Relaxed structures from a DFT study of these cases:
- a regular Ge-Ge bond with added O near the interface of nitrided GeO2 on Ge(001)
- a regular Ge-Ge bond near the interface of nitrided GeO2 on Ge(001)

They can include metastable forms and reference structures, such as a clean host or a free molecule. Learned potentials proposed many of the starting structures, and made any amorphous part.

A periodic cell (Ge125H4N8O57), relaxed in r2SCAN:
194
Lattice="11.3532 0 0 0 11.3532 0 0.4159 -0.037 28.0251" pbc="T T T"
O 5.502 0.029 0.086
O 5.681 5.453 0.214
O 0.129 6.178 0.182
Ge 6.94 6.594 0.797
Ge 4.517 10.048 0.774
Ge 1.223 0.944 0.855
Ge 10.683 10.599 0.936
Ge 9.905 3.91 0.963
Ge 4.443 4.404 0.976
Ge 1.498 7.054 1.02
Ge 7.431 1.623 1.194
O 8.584 2.908 1.602
Ge 5.877 8.467 2.084
Ge 0.294 2.774 2.214
Ge 8.669 5.651 2.237
Ge 0.19 8.697 2.236
Ge 2.962 11.264 2.25
Ge 8.801 11.326 2.322
Ge 5.698 2.811 2.373
Ge 2.955 5.679 2.392
Ge 10.091 7.165 3.579
Ge 7.321 9.836 3.593
Ge 4.324 1.355 3.715
Ge 10.129 1.482 3.721
Ge 1.598 4.183 3.728
Ge 7.247 4.248 3.697
Ge 4.436 7.16 3.664
Ge 1.619 9.915 3.781
Ge 0.136 5.676 5.024
Ge 5.866 11.29 5.018
Ge 0.177 0.029 5.12
Ge 8.675 2.858 5.122
Ge 5.843 5.703 5.082
Ge 8.685 8.484 5.103
Ge 2.975 2.784 5.178
Ge 3.039 8.503 5.153
Ge 7.268 1.378 6.476
Ge 4.428 4.259 6.503
Ge 10.089 4.286 6.514
Ge 1.585 7.043 6.492
Ge 7.251 7.096 6.531
Ge 4.464 9.931 6.529
Ge 10.116 9.932 6.506
Ge 1.557 1.396 6.596
Ge 8.687 -0.01 7.926
Ge 5.848 2.814 7.888
Ge 3.001 5.648 7.943
Ge 8.682 5.693 7.93
Ge 0.182 8.489 7.899
Ge 3.023 11.331 7.942
Ge 0.14 2.855 7.957
Ge 5.849 8.51 7.965
Ge 4.431 1.411 9.329
Ge 7.255 4.255 9.304
Ge 10.114 7.102 9.338
Ge 1.615 9.878 9.34
Ge 10.078 1.425 9.382
Ge 1.584 4.24 9.374
Ge 4.415 7.078 9.381
Ge 7.283 9.934 9.356
Ge 5.849 0.004 10.74
Ge 0.186 11.301 10.727
Ge 3.014 2.802 10.76
Ge 8.638 2.888 10.766
Ge 5.857 5.641 10.766
Ge 0.176 5.695 10.758
Ge 3.008 8.492 10.83
Ge 8.698 8.508 10.758
Ge 1.618 1.334 12.151
Ge 7.19 1.478 12.158
Ge 4.434 4.21 12.18
Ge 10.068 4.332 12.166
Ge 1.571 7.059 12.249
Ge 7.291 7.081 12.174
Ge 4.487 9.934 12.201
Ge 10.129 9.898 12.175
Ge 8.671 0.061 13.434
Ge 11.475 2.792 13.412
Ge 3.033 5.594 13.6
Ge 5.907 8.488 13.611
Ge 3.083 11.334 13.64
Ge 5.769 2.808 13.7
Ge 8.699 5.764 13.685
Ge 11.476 8.459 13.683
Ge 10.048 1.458 14.858
Ge 1.519 4.096 14.856
Ge 7.353 10.032 14.909
Ge 7.284 4.244 14.996
Ge 4.465 7.046 14.994
Ge 1.645 9.887 14.986
Ge 4.383 1.374 15.245
Ge 9.994 7.21 15.298
Ge 11.566 0.091 16.148
Ge 0.338 5.69 16.245
Ge 8.728 2.865 16.344
Ge 2.761 8.132 16.343
Ge 6.024 5.791 16.404
Ge 2.525 2.553 16.506
Ge 9.052 9.275 16.51
Ge 5.974 11.277 16.497
O 1.7 6.752 16.564
O 7.224 7.035 16.899
N 1.221 1.335 17.186
H 9.66 3.707 17.207
N 10.459 10.322 17.183
O 4.943 10.18 17.456
Ge 7.242 1.59 17.779
O 11.536 4.768 17.787
N 2.966 3.63 17.998
O 5.406 5.256 17.979
O 5.704 2.465 18.063
O 3.177 8.223 18.054
N 8.069 9.403 18.11
Ge 7.319 7.787 18.499
Ge 4.701 3.781 18.601
Ge 4.542 9.033 18.721
Ge 1.546 0.657 18.837
Ge 1.562 4.462 18.849
O 11.217 7.883 18.849
Ge 11.11 9.627 18.775
O 1.387 10.257 18.801
O 5.737 7.862 19.192
O 3.204 0.974 19.273
N 8.204 1.133 19.329
O 8.391 6.86 19.477
Ge 8.438 10.624 19.493
O 1.891 6.005 19.598
O 8.538 4.032 19.81
O 0.408 0.965 20.122
O 10.042 10.182 20.06
O 1.002 3.593 20.25
Ge 0.485 6.886 20.159
O 4.134 9.722 20.261
O 4.81 3.8 20.352
Ge 3.908 0.035 20.58
Ge 8.455 2.457 20.637
Ge 8.861 5.598 20.555
O 7.223 10.104 20.622
O 5.403 0.882 20.833
O 10.573 5.853 20.819
Ge 11.635 2.334 21.184
Ge 5.393 2.536 21.424
O 1.125 7.893 21.425
O 9.933 2.416 21.602
O 7.105 2.688 21.779
O 2.875 0.114 21.971
O 7.973 5.694 22.069
Ge 7.327 10.003 22.359
O 8.226 8.502 22.579
O 1.219 2.257 22.679
O 4.209 2.582 22.739
Ge 2.795 1.542 22.982
Ge 7.425 7.035 23.046
O 5.698 7.366 22.951
H 5.951 10.07 22.971
O 8.396 11.287 22.956
Ge 1.495 7.456 23.067
O 1.627 5.677 23.236
O 3.043 8.14 23.525
O 11.52 8.263 23.898
Ge 4.47 7.357 24.191
O 2.991 0.877 24.581
O 4.176 5.664 24.562
Ge 8.614 0.059 24.693
Ge 2.509 5.148 24.692
O 7.683 6.798 24.735
O 9.4 1.564 25.128
O 2.594 3.473 25.197
Ge 11.07 9.37 25.172
O 9.399 9.908 25.194
O 0.481 10.956 25.16
O 6.945 -0.021 25.317
H 7.079 4.056 25.576
N 8.071 4.179 25.741
O 10.313 5.859 25.693
O 4.903 8.203 25.671
Ge 2.052 0.021 25.787
O 1.778 6.267 25.812
Ge 8.569 5.892 25.912
O 5.039 1.972 26.125
O 2.616 9.772 26.166
Ge 8.922 2.724 26.392
Ge 3.419 2.581 26.524
Ge 11.603 6.645 26.543
O 11.332 8.382 26.61
Ge 6.334 0.915 26.668
Ge 3.877 8.839 26.961
N 2.266 1.248 27.124
O 10.334 3.315 27.27
O 8.29 6.868 27.35
N 7.742 1.772 27.397
H 10.521 10.337 27.576
O 3.687 3.774 27.782
O 3.097 7.518 27.824

A periodic cell (Ge125H4N8O57, charge +2), relaxed in r2SCAN:
194
Lattice="11.3532 0 0 0 11.3532 0 0.4159 -0.037 28.0251" pbc="T T T"
O 5.635 5.474 0.074
O 10.879 5.813 0.169
O 5.794 0.223 0.257
Ge 10.459 4.084 0.511
Ge 6.899 6.587 0.689
Ge 1.258 0.943 0.833
Ge 4.656 10.194 0.82
Ge 4.504 4.403 0.942
Ge 10.697 10.634 0.867
Ge 1.831 7.234 0.999
Ge 7.221 1.417 1.112
O 8.871 4.184 1.267
Ge 5.95 8.506 2.027
Ge 0.131 8.653 2.096
Ge 0.366 2.8 2.155
Ge 2.993 11.307 2.239
Ge 8.871 0.069 2.293
Ge 8.377 5.569 2.332
Ge 5.764 2.862 2.384
Ge 3.059 5.679 2.388
Ge 10.072 7.054 3.472
Ge 7.365 9.893 3.558
Ge 4.364 1.379 3.705
Ge 10.143 1.599 3.683
Ge 1.629 4.221 3.696
Ge 4.494 7.23 3.65
Ge 1.613 9.879 3.687
Ge 7.132 4.233 3.889
Ge 0.177 0.044 5.033
Ge 0.148 5.677 4.997
Ge 8.728 8.475 5.017
Ge 5.885 11.3 5.011
Ge 3.034 8.522 5.124
Ge 2.997 2.808 5.152
Ge 8.684 2.87 5.173
Ge 5.769 5.75 5.171
Ge 10.126 9.94 6.449
Ge 1.565 1.397 6.543
Ge 7.271 1.37 6.491
Ge 4.385 4.27 6.55
Ge 10.113 4.309 6.522
Ge 1.59 7.054 6.47
Ge 7.282 7.135 6.512
Ge 4.466 9.944 6.509
Ge 3.026 -0.009 7.919
Ge 0.154 2.846 7.939
Ge 5.852 2.826 7.891
Ge 8.693 5.716 7.923
Ge 0.192 8.511 7.868
Ge 5.855 8.523 7.948
Ge 8.698 11.328 7.912
Ge 2.969 5.663 7.964
Ge 4.429 1.418 9.322
Ge 7.264 4.269 9.296
Ge 10.126 7.126 9.326
Ge 1.622 9.888 9.323
Ge 10.086 1.42 9.365
Ge 1.573 4.237 9.382
Ge 4.421 7.086 9.371
Ge 7.286 9.936 9.351
Ge 5.85 0.008 10.73
Ge 0.193 11.303 10.718
Ge 3.016 2.805 10.759
Ge 8.647 2.89 10.75
Ge 5.859 5.646 10.759
Ge 0.167 5.699 10.753
Ge 3.015 8.501 10.817
Ge 8.701 8.511 10.753
Ge 1.621 1.335 12.149
Ge 7.195 1.481 12.146
Ge 4.439 4.213 12.176
Ge 10.067 4.332 12.165
Ge 1.577 7.06 12.236
Ge 7.295 7.081 12.169
Ge 4.492 9.937 12.196
Ge 10.134 9.902 12.169
Ge 8.675 0.063 13.427
Ge 11.477 2.792 13.41
Ge 3.087 -0.018 13.634
Ge 3.035 5.594 13.594
Ge 5.912 8.488 13.606
Ge 5.773 2.804 13.693
Ge 8.696 5.757 13.683
Ge 11.48 8.456 13.673
Ge 10.052 1.454 14.858
Ge 1.522 4.095 14.854
Ge 7.36 10.03 14.903
Ge 7.286 4.235 14.993
Ge 4.47 7.042 14.987
Ge 1.651 9.883 14.976
Ge 4.387 1.371 15.243
Ge 9.997 7.203 15.289
Ge 11.573 0.081 16.145
Ge 0.34 5.688 16.244
Ge 8.73 2.858 16.345
Ge 2.767 8.129 16.335
Ge 6.023 5.778 16.4
Ge 2.528 2.55 16.506
O 1.697 6.757 16.549
Ge 9.063 9.268 16.503
Ge 5.975 11.266 16.495
O 7.23 7.019 16.886
N 1.234 1.322 17.179
H 9.664 3.703 17.202
N 10.475 10.303 17.179
O 4.945 10.171 17.454
Ge 7.241 1.578 17.777
O 11.538 4.774 17.788
N 2.961 3.619 18.007
O 5.407 5.242 17.974
O 3.186 8.205 18.044
O 5.701 2.448 18.06
N 8.078 9.386 18.1
Ge 7.327 7.768 18.486
Ge 4.701 3.768 18.601
Ge 4.551 9.014 18.714
Ge 1.559 0.644 18.829
Ge 11.122 9.616 18.779
O 1.4 10.244 18.798
Ge 1.558 4.458 18.856
O 11.229 7.874 18.887
O 5.748 7.845 19.185
O 3.21 0.966 19.288
N 8.197 1.109 19.326
O 8.399 6.841 19.468
Ge 8.445 10.605 19.483
O 1.886 5.992 19.628
O 8.554 4.003 19.799
O 0.418 0.952 20.111
O 10.048 10.174 20.059
Ge 0.478 6.866 20.192
O 0.965 3.601 20.253
O 4.138 9.693 20.258
O 4.816 3.777 20.354
Ge 8.855 5.573 20.54
Ge 3.914 0.006 20.577
Ge 8.461 2.431 20.63
O 7.236 10.058 20.612
O 5.412 0.848 20.837
O 10.554 5.854 20.864
Ge 11.629 2.317 21.172
Ge 5.404 2.507 21.412
O 1.127 7.847 21.487
O 9.93 2.373 21.607
O 7.114 2.656 21.779
O 2.897 0.077 21.987
O 7.92 5.646 22.035
Ge 7.286 9.948 22.341
O 8.157 8.441 22.628
O 1.222 2.237 22.665
O 4.23 2.55 22.745
O 5.593 7.302 22.883
H 5.904 10.049 22.939
Ge 2.8 1.531 22.952
Ge 7.323 6.968 22.994
O 8.379 11.191 22.986
Ge 1.491 7.48 23.133
O 1.616 5.74 23.504
O 3.01 8.2 23.631
O 11.519 8.252 23.989
Ge 4.481 7.441 24.214
O 2.948 0.902 24.586
O 7.458 6.671 24.704
Ge 8.628 11.293 24.703
Ge 2.526 5.233 24.927
O 4.16 5.837 24.858
O 9.433 1.435 25.106
O 2.675 3.517 25.241
Ge 11.055 9.292 25.292
O 9.377 9.807 25.289
O 0.444 10.889 25.284
H 7.171 3.896 25.425
O 10.234 5.907 25.447
O 6.97 11.279 25.402
N 8.155 4.083 25.587
O 5.041 8.435 25.566
Ge 2.034 0.024 25.782
Ge 8.503 5.827 25.782
O 5.037 1.909 26.153
O 1.711 6.071 26.25
Ge 9.048 2.684 26.289
O 2.636 9.803 26.254
Ge 3.423 2.566 26.536
Ge 6.433 1.01 26.641
Ge 11.402 6.509 26.571
O 11.297 8.26 26.727
Ge 4.096 9.08 26.892
O 10.566 3.157 27.032
N 2.257 1.257 27.115
O 8.352 6.734 27.294
N 7.826 1.893 27.394
H 10.483 10.424 27.522
O 3.699 3.691 27.858
O 3.499 7.741 27.937

A periodic cell (Ge125H4N8O57, charge +1, net moment 1 μB), relaxed in r2SCAN:
194
Lattice="11.3532 0 0 0 11.3532 0 0.4159 -0.037 28.0251" pbc="T T T"
O 5.51 0.036 0.085
O 5.679 5.453 0.205
O 0.129 6.181 0.175
Ge 1.226 0.945 0.842
Ge 6.939 6.592 0.779
Ge 4.521 10.05 0.756
Ge 9.909 3.907 0.947
Ge 10.68 10.596 0.923
Ge 4.441 4.403 0.961
Ge 1.499 7.053 1.006
Ge 7.434 1.626 1.179
O 8.606 2.891 1.601
Ge 5.877 8.467 2.076
Ge 0.3 2.772 2.209
Ge 8.669 5.647 2.227
Ge 0.189 8.695 2.228
Ge 2.967 11.264 2.24
Ge 8.803 11.324 2.318
Ge 5.701 2.815 2.366
Ge 2.957 5.679 2.386
Ge 10.09 7.162 3.565
Ge 7.322 9.833 3.581
Ge 4.327 1.355 3.701
Ge 10.134 1.479 3.71
Ge 1.602 4.184 3.718
Ge 7.249 4.247 3.687
Ge 4.439 7.159 3.651
Ge 1.622 9.914 3.766
Ge 0.137 5.677 5.021
Ge 5.869 11.288 5.013
Ge 0.182 0.026 5.117
Ge 8.681 2.855 5.117
Ge 5.845 5.702 5.079
Ge 3.041 8.503 5.147
Ge 8.689 8.483 5.098
Ge 2.979 2.782 5.172
Ge 7.271 1.377 6.465
Ge 4.428 4.258 6.495
Ge 10.092 4.284 6.506
Ge 1.588 7.045 6.482
Ge 7.255 7.096 6.521
Ge 4.467 9.929 6.519
Ge 10.118 9.93 6.497
Ge 1.563 1.394 6.588
Ge 8.689 -0.011 7.925
Ge 5.851 2.813 7.887
Ge 3.003 5.649 7.941
Ge 8.684 5.691 7.93
Ge 0.184 8.488 7.899
Ge 3.028 11.328 7.943
Ge 0.144 2.853 7.957
Ge 5.854 8.509 7.965
Ge 4.435 1.41 9.324
Ge 7.256 4.253 9.299
Ge 10.114 7.101 9.333
Ge 1.618 9.878 9.335
Ge 10.08 1.424 9.376
Ge 1.586 4.24 9.368
Ge 4.419 7.077 9.374
Ge 7.286 9.934 9.352
Ge 5.853 0.004 10.748
Ge 0.189 11.302 10.731
Ge 3.018 2.802 10.762
Ge 8.64 2.885 10.771
Ge 5.859 5.64 10.772
Ge 0.177 5.693 10.761
Ge 3.011 8.49 10.831
Ge 8.702 8.508 10.762
Ge 1.623 1.336 12.149
Ge 7.192 1.479 12.161
Ge 4.44 4.204 12.18
Ge 10.067 4.332 12.165
Ge 1.574 7.056 12.243
Ge 7.293 7.081 12.172
Ge 4.488 9.931 12.198
Ge 10.134 9.899 12.175
Ge 8.677 0.057 13.447
Ge 11.479 2.795 13.421
Ge 3.087 -0.018 13.645
Ge 3.035 5.591 13.605
Ge 5.907 8.486 13.62
Ge 5.772 2.806 13.715
Ge 8.698 5.762 13.692
Ge 11.483 8.457 13.691
Ge 10.049 1.463 14.863
Ge 1.528 4.095 14.861
Ge 7.349 10.031 14.912
Ge 7.287 4.244 15.003
Ge 4.463 7.041 14.993
Ge 1.651 9.889 14.986
Ge 4.387 1.368 15.251
Ge 9.994 7.209 15.293
Ge 11.572 0.094 16.16
Ge 0.34 5.689 16.257
Ge 8.729 2.864 16.357
Ge 6.025 5.796 16.414
Ge 2.767 8.137 16.359
Ge 2.529 2.551 16.52
Ge 9.055 9.282 16.522
Ge 5.977 11.27 16.516
O 1.682 6.775 16.557
O 7.208 7.059 16.89
N 1.229 1.332 17.194
H 9.665 3.706 17.215
N 10.467 10.319 17.184
O 4.949 10.154 17.449
Ge 7.244 1.59 17.796
O 11.542 4.76 17.789
O 5.706 2.474 18.04
N 2.971 3.633 18.003
O 5.409 5.263 17.986
O 3.188 8.209 18.066
N 8.074 9.406 18.117
Ge 7.323 7.787 18.503
Ge 4.707 3.783 18.607
Ge 4.55 9.026 18.737
Ge 1.553 0.655 18.849
O 11.22 7.883 18.848
Ge 11.114 9.626 18.785
O 1.391 10.256 18.797
Ge 1.566 4.459 18.861
O 5.747 7.858 19.21
O 3.216 0.967 19.267
N 8.208 1.134 19.339
O 8.409 6.836 19.439
Ge 8.439 10.625 19.504
O 1.893 6.006 19.596
O 8.546 4.023 19.809
O 0.415 0.961 20.132
O 10.045 10.184 20.067
Ge 0.487 6.887 20.162
O 1.01 3.584 20.255
O 4.139 9.725 20.269
O 4.825 3.8 20.355
Ge 8.866 5.594 20.547
Ge 3.918 0.041 20.585
Ge 8.463 2.457 20.65
O 7.216 10.103 20.619
O 5.413 0.89 20.83
O 10.577 5.85 20.817
Ge 11.641 2.331 21.197
Ge 5.404 2.539 21.434
O 1.127 7.898 21.422
O 9.94 2.412 21.612
O 7.115 2.69 21.791
O 2.881 0.124 21.971
O 7.967 5.697 22.052
Ge 7.32 10.002 22.358
O 8.225 8.502 22.567
O 1.226 2.26 22.689
O 4.219 2.587 22.746
O 5.697 7.367 22.941
O 8.393 11.287 22.948
Ge 2.804 1.549 22.987
Ge 7.424 7.037 23.034
H 5.946 10.069 22.971
Ge 1.497 7.457 23.064
O 1.627 5.679 23.233
O 3.043 8.143 23.524
O 11.518 8.257 23.896
Ge 4.472 7.356 24.181
O 3.002 0.879 24.585
O 4.179 5.664 24.556
Ge 8.616 0.058 24.683
Ge 2.512 5.15 24.686
O 7.686 6.801 24.724
O 9.403 1.563 25.117
O 2.596 3.474 25.189
Ge 11.07 9.37 25.164
O 9.399 9.909 25.189
O 0.482 10.956 25.151
O 6.947 -0.02 25.312
H 7.085 4.056 25.547
N 8.073 4.181 25.733
O 10.318 5.856 25.686
O 4.907 8.203 25.662
Ge 2.052 0.019 25.779
O 1.786 6.267 25.815
Ge 8.574 5.894 25.896
O 5.044 1.978 26.126
O 2.61 9.771 26.171
Ge 8.926 2.726 26.374
Ge 3.419 2.58 26.512
Ge 11.606 6.648 26.531
O 11.332 8.384 26.605
Ge 6.338 0.917 26.66
Ge 3.88 8.838 26.947
N 2.266 1.248 27.117
O 10.337 3.316 27.258
O 8.292 6.866 27.338
N 7.748 1.774 27.387
H 10.511 10.337 27.566
O 3.682 3.768 27.781
O 3.112 7.522 27.83

A periodic cell (Ge125H4N8O57), relaxed in r2SCAN:
194
Lattice="11.3532 0 0 0 11.3532 0 0.4159 -0.037 28.0251" pbc="T T T"
O 5.191 0.304 0.039
O 5.687 5.456 0.178
O 0.187 6.197 0.183
Ge 4.569 10.125 0.725
Ge 6.981 6.545 0.777
Ge 1.239 0.916 0.861
Ge 7.546 2.102 1.03
Ge 9.556 3.552 1.004
Ge 4.469 4.42 0.986
Ge 1.564 7.033 1.023
Ge 10.785 10.493 0.984
O 7.803 0.376 1.291
Ge 5.955 8.493 2.028
Ge 0.166 2.705 2.186
Ge 8.642 5.504 2.245
Ge 0.253 8.608 2.278
Ge 2.989 11.24 2.253
Ge 5.755 2.893 2.399
Ge 2.979 5.657 2.4
Ge 8.991 11.14 2.485
Ge 10.104 7.052 3.562
Ge 4.476 7.177 3.632
Ge 4.409 1.315 3.67
Ge 1.564 4.135 3.662
Ge 7.369 9.74 3.663
Ge 10.147 1.454 3.819
Ge 7.217 4.269 3.818
Ge 1.642 9.9 3.802
Ge 0.161 5.621 5.03
Ge 5.91 11.248 5.025
Ge 2.992 2.741 5.105
Ge 5.825 5.737 5.142
Ge 8.719 8.37 5.133
Ge 8.669 2.842 5.181
Ge 3.07 8.485 5.155
Ge 0.203 11.337 5.176
Ge 7.273 1.339 6.507
Ge 4.404 4.229 6.489
Ge 10.114 4.262 6.543
Ge 1.607 7.014 6.486
Ge 4.49 9.907 6.538
Ge 10.123 9.87 6.521
Ge 1.603 1.379 6.596
Ge 7.271 7.061 6.597
Ge 5.84 2.792 7.887
Ge 0.205 8.45 7.91
Ge 8.701 11.3 7.94
Ge 0.169 2.824 7.967
Ge 3.005 5.62 7.95
Ge 8.701 5.65 7.972
Ge 5.866 8.496 7.994
Ge 3.048 11.305 7.952
Ge 4.438 1.392 9.344
Ge 7.254 4.217 9.318
Ge 1.631 9.853 9.346
Ge 10.097 1.392 9.384
Ge 1.592 4.221 9.39
Ge 4.425 7.051 9.389
Ge 10.13 7.079 9.358
Ge 7.292 9.916 9.386
Ge 0.199 11.274 10.735
Ge 5.857 -0.008 10.759
Ge 3.022 2.784 10.774
Ge 8.646 2.853 10.77
Ge 5.865 5.618 10.777
Ge 0.187 5.673 10.777
Ge 3.019 8.468 10.838
Ge 8.711 8.487 10.774
Ge 1.623 1.314 12.161
Ge 7.197 1.46 12.175
Ge 4.44 4.194 12.193
Ge 10.069 4.308 12.171
Ge 7.296 7.062 12.183
Ge 4.49 9.916 12.211
Ge 10.138 9.88 12.187
Ge 1.579 7.041 12.263
Ge 8.677 0.041 13.445
Ge 11.476 2.773 13.417
Ge 3.041 5.579 13.613
Ge 5.911 8.473 13.619
Ge 5.775 2.796 13.713
Ge 8.705 5.747 13.692
Ge 11.482 8.444 13.693
Ge 3.086 11.317 13.65
Ge 10.046 1.445 14.865
Ge 1.516 4.085 14.859
Ge 7.35 10.02 14.918
Ge 7.286 4.238 15.007
Ge 4.468 7.037 15.005
Ge 1.644 9.875 14.997
Ge 4.379 1.365 15.252
Ge 9.993 7.202 15.304
Ge 11.561 0.08 16.155
Ge 0.336 5.683 16.245
Ge 8.728 2.855 16.349
Ge 6.029 5.788 16.414
Ge 2.76 8.123 16.352
Ge 2.517 2.545 16.509
Ge 9.046 9.268 16.52
Ge 5.969 11.27 16.503
O 1.704 6.736 16.567
O 7.232 7.026 16.919
N 1.212 1.329 17.187
H 9.662 3.688 17.219
N 10.45 10.318 17.193
O 4.933 10.176 17.458
Ge 7.229 1.593 17.779
O 11.527 4.764 17.786
N 2.956 3.632 17.994
O 5.398 5.258 17.984
O 5.691 2.466 18.059
O 3.165 8.224 18.063
N 8.057 9.406 18.116
Ge 7.311 7.789 18.514
Ge 4.688 3.783 18.6
Ge 4.532 9.034 18.729
Ge 1.523 0.66 18.844
Ge 1.553 4.464 18.849
Ge 11.093 9.627 18.792
O 1.369 10.26 18.823
O 11.203 7.884 18.858
O 5.725 7.862 19.198
O 3.182 0.979 19.276
N 8.19 1.149 19.33
O 8.378 6.88 19.514
Ge 8.418 10.637 19.493
O 1.883 6.006 19.599
O 8.501 4.05 19.82
O 0.365 0.977 20.108
O 10.016 10.185 20.071
O 0.999 3.588 20.246
Ge 0.477 6.886 20.166
O 4.122 9.725 20.266
O 4.789 3.808 20.35
Ge 3.883 0.038 20.582
Ge 8.419 2.472 20.641
Ge 8.853 5.606 20.575
O 7.171 10.156 20.602
O 5.372 0.891 20.847
O 10.571 5.838 20.813
Ge 11.599 2.345 21.175
Ge 5.355 2.546 21.431
O 1.106 7.9 21.429
O 9.899 2.431 21.6
O 7.069 2.702 21.786
O 2.835 0.113 21.962
O 8 5.71 22.109
Ge 7.266 10.022 22.337
O 8.204 8.54 22.491
O 1.172 2.259 22.671
O 4.154 2.594 22.729
H 5.888 10.043 22.949
Ge 2.746 1.543 22.968
Ge 7.456 7.08 23.049
O 5.72 7.346 22.967
O 8.296 11.308 22.987
Ge 1.485 7.483 23.076
O 1.585 5.705 23.263
O 3.058 8.144 23.487
O 11.53 8.332 23.892
Ge 4.467 7.352 24.179
O 4.166 5.655 24.529
O 2.918 0.896 24.568
Ge 8.559 0.041 24.72
Ge 2.488 5.189 24.709
O 7.809 6.987 24.74
O 9.386 1.531 25.123
H 7.229 4.176 25.053
Ge 11.047 9.391 25.192
O 9.366 9.898 25.185
O 0.438 10.981 25.234
O 2.502 3.531 25.262
N 8.201 4.268 25.328
O 6.934 -0.001 25.44
O 10.412 5.908 25.637
O 4.908 8.195 25.656
Ge 2.033 0.031 25.8
Ge 8.665 5.933 25.816
O 1.842 6.381 25.813
O 4.958 2.042 25.947
O 2.633 9.785 26.145
Ge 8.851 2.828 26.199
Ge 3.387 2.607 26.521
Ge 11.651 6.686 26.561
O 11.327 8.414 26.629
Ge 6.248 1.076 26.652
Ge 3.91 8.874 26.945
N 2.251 1.26 27.133
O 10.158 3.443 27.225
N 7.55 2.155 27.273
O 8.398 6.735 27.359
H 10.431 10.276 27.713
O 3.711 3.719 27.842
O 3.171 7.571 27.872
